First-principles data

crystal & system & functional & remark & segregation energy from the same sort of site in bulk NiAl (negative if bound) (most stable site) [eV] \\
\hline
magnesium incorporated on the aluminum sublattice at the Σ5 (310) symmetric tilt grain boundary about [001] in CsCl-type NiAl & number of solute atoms per unit GB area = 1.29 nm⁻² & DFT-PBEsol & not checked against measurements & -0.36 \\